DFT results

| formula | space group | system | functional | remark | result |
|---|---|---|---|---|---|
| clean InP(110) surface | - | surface In atom (bonded to 3 P, and to N of the adsorbate; 0.1 Å below the adsorbate-free surface's top heavy atom) beside the adsorbed product of the step Ti(NMe2)4 → Ti(NMe2)3* + NMe2*, θ = 0.68 nm⁻² | r2SCAN on r2SCAN+rVV10 geometries | the product may have lower forms | ground-state partial charge on In from Bader analysis 1.12 e; atoms-in-molecules (AIM) charge on In with the core vacancy present and its charge counted 1.30 e |
| Al3Ni2 | P-3m1 | In diffusing by the vacancy mechanism, Al-site substitutional–vacancy pair, vacancy also on the Al site | r²SCAN | in the lowest pair an atom of Ni has filled the Al vacancy and left its own site empty | Bader charge on In in the most stable configuration 0.10 e; magnetic moment of In in the lowest-energy state 0 μ_B; defect relaxation volume in the ground state -2.3 Å^3; shortest In-Ni distance in the lowest-energy state 2.59 angstrom; shortest In-Al distance in the lowest-energy state 2.82 angstrom |